Computed values

Calculations on the vacancy–N complex (Va_Ga–N_P) in zinc-blende gallium phosphide (charge state -2, total spin 1/2, approximate point group C1) with DD-PBE0 on HSE06 geometries yield a net spin magnetization summed over all Ga sites of 0.12 electrons, a net spin magnetization summed over all N sites of 0.00 electrons and a net spin magnetization summed over all P sites of 0.88 electrons.

Calculations on Te on O's site in beta-Ga2O3 in C2/m (charge +1, spin 1/2, on the O site with 3 Ga at a mean 1.91 Å, about Cs symmetry) with PBEsol on HSE06 geometries (remark: this charge is never the stable one) yield a net spin magnetization summed over all Ga sites of 0.08 electrons, a net spin magnetization summed over all O sites of 0.44 electrons and a net spin magnetization summed over all Te sites of 0.48 electrons.

Calculations on K at the Ga position (K_Ga) in wurtzite gallium nitride (charge state 0, S = 1, approximately Cs symmetry) with HSE yield a net spin magnetization summed over all Ga sites of -0.04 electrons, a net spin magnetization summed over all K sites of 0.08 electrons and a net spin magnetization summed over all N sites of 1.95 electrons.